crystal; system; theory; remark; activation barrier from the separately adsorbed reactants [eV]
reaction Ru(EtCp)(dmpd)* + O* → Ru(cyclo[C(CH2CH3)CCHCHCH])(dmpd)* + OH* on Ru(10-15); dmpd: 2,4-dimethylpentadienyl; r2SCAN+rVV10//rev-vdW-DF2; "the same calculation in rev-vdW-DF2 missed its lab check; the barrier may be far too high, as the path may not begin at the reactant's lowest pose"; 1.58
the reaction Rh(cod)(Cp)* + O* → Rh(cyclo[CCH2CH2CHCHCH2CH2CH])(Cp)* + OH* on Rh(211); cod: 1,5-cyclooctadiene; rev-vdW-DF2; this method missed its lab check; 0.64
reaction H2* + F* → HF* + H* on Mo(110) precovered with 7.1 F per nm²; 1.12 nm² cell; RPBE//rev-vdW-DF2; the layer rearranges into a higher form than its reference, and a lower one may exist; 0.72
acac_ad + CH3CH2OH_ad → Hacac_ad + CH3CH2O_ad on the (111) surface of Ir; Hacac: acetylacetone (enol), acac: acetylacetonate; optB88-vdW//rev-vdW-DF2; "the same calculation in rev-vdW-DF2 missed its lab check; the saddle is only one stage's, and another may be higher; DFT didn't follow the whole path; the top lies below the separated reactants or products"; -0.08